{"formula": "Al2LaNi2", "sg": "P4/nmm", "xc": "MS0", "remark": "doubtful: it includes the strain energy of another functional's geometry", "energy of formation [eV/atom]": -0.52}
{"formula": "C3H20N4Se10", "sg": "Fmm2", "xc": "PBEsol+D3(BJ)", "remark": "doubtful: it includes the strain energy of another functional's geometry", "energy of formation [eV/atom]": -0.07}
{"formula": "Al3Ca3NbO14Sn2", "sg": "P321", "xc": "LDA", "remark": "doubtful: it includes the strain energy of another functional's geometry", "energy of formation [eV/atom]": -2.88}
{"formula": "ClLuO4Sb2", "sg": "P4/mmm", "xc": "MACE-MPA-0 (machine-learned potential)", "energy of formation [eV/atom]": -2.22}
{"formula": "Ti2SiMoC4", "sg": "C2/m", "xc": "r2SCAN+D3(BJ)", "energy of formation [eV/atom]": -0.35}
{"formula": "Au2SnBi", "sg": "P-6m2", "case": "P-6m2 order with 50% unlike pairs", "xc": "BEEF-vdW", "energy of formation [eV/atom]": -0.07}
{"formula": "ordered CdSe0.2Te0.8", "sg": "I-4", "xc": "WC", "remark": "doubtful: it includes the strain energy of another functional's geometry", "energy of formation [eV/atom]": -0.41}
{"formula": "Ge2Ga2Te5", "sg": "P-3m1", "xc": "HSE", "remark": "doubtful: it includes the strain energy of another functional's geometry", "energy of formation [eV/atom]": -0.14}
{"formula": "K2RuCl6", "sg": "P-3m1", "xc": "GGA-PBEsol", "energy of formation [eV/atom]": -1.23}
{"formula": "AgBSe2", "sg": "I-42d", "xc": "r²SCAN", "energy of formation [eV/atom]": -0.13}
{"formula": "CrIr6Ta", "sg": "P4/mmm", "xc": "r²SCAN", "energy of formation [eV/atom]": -0.46}
{"formula": "AgMgRbTe2", "sg": "I-4m2", "xc": "PET-MAD-S 1.6 (machine-learned potential)", "energy of formation [eV/atom]": -0.94}
{"formula": "C3Ge4Si6Zr", "sg": "Imm2", "xc": "PET-OMAD-S (machine-learned potential)", "energy of formation [eV/atom]": 0.17}
{"formula": "PdNi3B2", "sg": "Fmm2", "xc": "LDA", "remark": "doubtful: it includes the strain energy of another functional's geometry", "energy of formation [eV/atom]": -0.27}
{"formula": "Rb4AgI5", "sg": "Immm", "xc": "r²SCAN", "energy of formation [eV/atom]": -1.50}
{"formula": "AgWZr2", "sg": "P4/mmm", "xc": "r²SCAN", "energy of formation [eV/atom]": 0.01}
{"formula": "Ga5Pt2", "sg": "R-3m", "xc": "r²SCAN", "energy of formation [eV/atom]": -0.50}
{"formula": "Be7CdS5Se3", "sg": "P3m1", "xc": "HSE", "remark": "doubtful: it includes the strain energy of another functional's geometry", "energy of formation [eV/atom]": -0.96}
{"formula": "H6MoNi", "sg": "R-3m", "xc": "GGA-PBEsol", "energy of formation [eV/atom]": 0.24}
{"formula": "As4Ga4InN", "sg": "R3m", "xc": "rMS-RPBEl", "remark": "doubtful: it includes the strain energy of another functional's geometry", "energy of formation [eV/atom]": -0.19}
{"formula": "AgMo3O8", "sg": "C2/m", "xc": "LDA", "remark": "doubtful: it includes the strain energy of another functional's geometry", "energy of formation [eV/atom]": -1.91}
{"formula": "Ge2Ni3Pt", "sg": "P3m1", "xc": "optPBE-vdW", "remark": "doubtful: it includes the strain energy of another functional's geometry", "energy of formation [eV/atom]": -0.21}
{"formula": "TiIrO4", "sg": "Pmmm", "xc": "r²SCAN", "energy of formation [eV/atom]": -2.09}
{"formula": "Li4HfS4", "sg": "I-42m", "xc": "WC", "energy of formation [eV/atom]": -1.40}